spinel Y2CdS4 in Fd-3m; r2SCAN+rVV10; average volume per atom 25 Å^3/atom
Hf₂Cu₂Ga₃ in I4/mmm; r2SCAN; heat of formation -0.2 eV per atom
(010) Rb₃Au₇ surface in Cmmm; r2SCAN; surface energy σ 0.5 J/m²
Zn₂SeS in R3m; HSE06; magnetization M 0.0 μ_B/atom
(0001) ScMgB surface in P3̄m1; r2SCAN; surface energy σ 0.8 J/m²
kyawthuite (BiSbO4) in C2/c; G₀W₀@r2SCAN (with r2SCAN's spin-orbit coupling added); computed lowest direct energy gap at the G0W0 level including spin–orbit interaction 4.48 eV; lowest direct bandgap relative to the fundamental bandgap (one-shot GW with spin-orbit interaction) 0.04 eV
MnSn₂O₆ in P4₂/mnm; r2SCAN+U; B0 216 GPa
Mg₅Ta₃N₈ in R3̄m, neutral point defect V_N, μ_N at the N-rich limit; r2SCAN; defect formation enthalpy ΔHf 3.6 eV
Cs₂CaBr₄ in I4/mmm; r2SCAN; B0 16 GPa
NiIr3Si2 in P-4m2, interstitial B; r2SCAN; relaxation volume Ω_rel of an interstitial boron atom 2.4 Å³; ΔM_tot of the cell on adding one B atom 0.00 Bohr magnetons
BaV₂O₆ (barium metavanadate) in C222; G0W0 with spin-orbit coupling; computed band gap 5.1 eV
CoNi₂AlSi₅ in C2/c; r2SCAN; computed band gap 0.0 eV
CaSi₂B₂O₈ in Pnma, point defect Asᵢ; r2SCAN, against HSE06's band edges; defect donor level below the conduction band edge 3.80 eV; acceptor charge transition level referenced to the VBM 4.66 eV; min(ET − EV, EC − ET) for the deepest defect level 3.80 eV
Ag₂S (silver sulfide) in Cmcm; r2SCAN; shallow-donor binding energy in the hydrogenic effective-mass approximation 31.9 meV; effective Bohr radius of a hydrogenic donor 18.7 Å; ε_static (point-charge screening) 12.0
VBe₁₆Sn₇Ge₈As₃₂ in P4̄; r2SCAN; maximum on-site magnetic moment 1.20 Bohr magnetons; magnetization 0.00 T; energy change from FM to the most stable non-FM ordering -2 meV per magnetic atom
Heusler Co₂FeSi, neutral point defect V_Fe, μ_Fe at the Fe-rich limit; r2SCAN; defect formation enthalpy ΔHf 1.1 eV